Simulation summary

With PBE+D3(BJ), we obtain for BiSbTe3 (space group No. 8) (Cm order with 56% unlike pairs) a ΔE relative to the Cm ordered structure (41% unlike pairs) of 1.382 meV/atom.